Calculated properties

formula; symmetry; method; remark; calculated direct band gap [eV]; experimental value
Sm2S3; Pnma; HSE06+D3; 4f levels left out; 1.36; band gap 1.71 eV (orthorhombic)